{"compound": "CaAlSbO4", "space_group": "P21/c", "method": "r²SCAN", "calculated energy band gap [eV]": 3.3}
{"compound": "Mo2MgN4", "space_group": "Pmma", "method": "HSE", "calculated energy band gap [eV]": 0.0}
{"compound": "CaFe2O4-type magnesium aluminate", "method": "HSE", "calculated energy band gap [eV]": 7.1}
{"compound": "Ti2P", "space_group": "Pnnm", "method": "r²SCAN", "calculated energy band gap [eV]": 0.0}
{"compound": "zinc thioaluminate", "space_group": "Cmc21", "method": "DD-r2SCANH with spin-orbit coupling", "calculated energy band gap [eV]": 4.1, "lab value": "ZnAl2S4 (spinel, Fd-3m): band gap = 3.42 eV"}
{"compound": "thallium gallium diselenide", "space_group": "I-4m2", "method": "r2SCAN+rVV10", "calculated energy band gap [eV]": 1.0, "lab value": "TlGaSe2 (C2/c): band gap = 1.93 eV (indirect)"}
{"compound": "Zn2CdMgO4", "space_group": "I-42m", "method": "r²SCAN", "calculated energy band gap [eV]": 1.3}
{"compound": "stannite CdAg2GeSe4", "method": "HSE", "calculated energy band gap [eV]": 0.9}
{"compound": "Sc2Sr2O5", "space_group": "P21/c", "method": "r²SCAN", "calculated energy band gap [eV]": 4.7}
{"compound": "RbZnAlF6", "space_group": "Imma", "method": "GW (G0W0@r2SCAN)", "calculated energy band gap [eV]": 9.8}
{"compound": "RuBa3O5", "space_group": "P4/mmm", "method": "r²SCAN", "calculated energy band gap [eV]": 0.6}
{"compound": "Co3H", "space_group": "P63/mmc", "method": "r²SCAN", "calculated energy band gap [eV]": 0.0}
{"compound": "ZrScCoO5", "space_group": "P4mm", "method": "r2SCAN+U", "calculated energy band gap [eV]": 1.6}
{"compound": "Ru2TiCrBa3KO12", "space_group": "Cmme", "method": "r²SCAN", "calculated energy band gap [eV]": 0.0}
{"compound": "phosphorus pentoxide", "space_group": "R3", "method": "r²SCAN", "calculated energy band gap [eV]": 6.3, "lab value": "P4O10 (amorphous): optical gap = 8.6 eV (UV absorption edge)"}
{"compound": "Ti2Ba2Te5", "space_group": "P2/c", "method": "r²SCAN", "calculated energy band gap [eV]": 0.0}
{"compound": "V2CrFeAgCsO9", "space_group": "P21/m", "method": "r2SCAN+U", "calculated energy band gap [eV]": 1.6}
{"compound": "pyrochlore Y2Hf2O7", "space_group": "Fd-3m", "method": "r²SCAN", "calculated energy band gap [eV]": 3.8}
{"compound": "CsCd4Fe5S12", "space_group": "P1", "method": "HSE", "calculated energy band gap [eV]": 2.1}
{"compound": "GaBiO3", "space_group": "P21/m", "method": "HSE", "calculated energy band gap [eV]": 2.9}
{"compound": "PbGeI3", "space_group": "P-3m1", "method": "r2SCAN+rVV10", "remark": "without spin-orbit coupling", "calculated energy band gap [eV]": 0.0}
{"compound": "Cs6CaSn8", "space_group": "Pa-3", "method": "HSEsol", "calculated energy band gap [eV]": 2.1}
{"compound": "Nb2Fe2Lu2Sr3As2N6S", "space_group": "Immm", "method": "r²SCAN", "calculated energy band gap [eV]": 0.0}
{"compound": "InOsO4", "space_group": "I41md", "method": "HSE", "calculated energy band gap [eV]": 1.7}
{"compound": "BaIn2Ge6As2", "space_group": "R-3m", "method": "r²SCAN", "calculated energy band gap [eV]": 0.0}
{"compound": "Y2WN4", "space_group": "Fd-3m", "system": "no spin", "method": "r²SCAN", "calculated energy band gap [eV]": 1.3}
{"compound": "MgZn2GaN3", "space_group": "R3m", "method": "r²SCAN", "calculated energy band gap [eV]": 0.5}
{"compound": "Th2MnCN2", "space_group": "Immm", "method": "r²SCAN", "calculated energy band gap [eV]": 0.0}
{"compound": "MoSc2O5", "space_group": "C2/m", "method": "HSE", "calculated energy band gap [eV]": 1.3}
{"compound": "GaBeAsTe", "space_group": "R3m", "system": "without spin polarization", "method": "HSE", "calculated energy band gap [eV]": 1.1}
{"compound": "strontium magnesium fluoride", "space_group": "Cmc21", "method": "HSE", "calculated energy band gap [eV]": 9.1}
{"compound": "Ag5Li2F12", "space_group": "P-1", "method": "HSE", "calculated energy band gap [eV]": 2.8}